When the neutral complex [Fe(C₂H₄NO₂)₂(H₂O)₂] in water (octahedral, quintet, ligand bound by 2 amine N and 2 carboxyl O; ligand, in any protonation state: glycinate) is calculated with ωB97M-V/SMD//B3LYP-D4 with no outer waters, the Fe partial atomic charge (IAO) is 1.39 e, the mean intrinsic atomic orbital charge per glycinate ligand is -0.77 e, the IAO charge per coordinated H2O (avg.) is 0.08 e, the most positive IAO partial charge among the hydrogen atoms is 0.429 e and the Fe atomic spin density is 3.77.